Calculated properties

- HfTa5W6 (space group C2/m), neutral O interstitial defect, 24-atom cell: r²SCAN near-Fermi-level density of states (DOS, window half-width ≈ 0.4 eV) 0.666 states/eV per atom
- RuO2 (space group C2/m): PBEsol near-Fermi-level density of states (DOS, window half-width ≈ 0.4 eV) 0.639 states/eV per atom
- RuNi3Si4 (space group R3): r²SCAN near-Fermi-level density of states (DOS, window half-width ≈ 0.4 eV) 0.284 states/eV per atom
- Sc2GeTe (space group R-3m), As substituting for Te, 1 in 7: r²SCAN near-Fermi-level density of states (DOS, window half-width ≈ 0.4 eV) 0.247 states/eV per atom